Computed values

P4/nmm LaOF(100) on I-42d AgAlSe2(101) by r²SCAN+rVV10 with HSE06 band edges -> hole barrier from LaOF into AgAlSe2 -1.19 eV, electron barrier from AgAlSe2 into LaOF 2.89 eV